DFT results

According to r2SCAN molecular dynamics, the recoil ejection of SiF from the surface of β-Si3N4(0001) with 6.0 NH2 and 6.0 NH per nm², then modified (NH2 replaced by F: 0.7 per nm²) (21.81 eV center-of-mass recoil of SiF along the outward normal, with its Si atom 2.32 Å below the highest atom and 3 Si-N bonds to the substrate, cell area 1.50 nm², T = 0 K, one trajectory) has a magnetisation integrated within the SiF group's atomic spheres at t = 62.81 fs of 0.01 μB, a magnetisation integrated within the SiF group's atomic spheres at t = 82.31 fs of 0.13 μB, a magnetisation integrated within the SiF group's atomic spheres at t = 110.78 fs of 0.30 μB and a magnetisation integrated within the SiF group's atomic spheres at t = 145.65 fs of 0.28 μB.